Computed values

Within MACE-MPA-0 (machine-learned potential), C6Nb3TaTi2 (space group C2/m, no. 12) is found to have a mean atomic volume of 11.0 Å³ per atom.